LDA run on monoclinic Hf1 Mo3 S1 Se5 Te2 [Pm, #6] (remark: doubtful: it includes the strain energy of another functional's geometry) finished: energy of mixing ΔE_mix (reference states: Mo₄SSe₅Te₂ and Hf₄SSe₅Te₂, both in space group Pm) = 29.51 meV/atom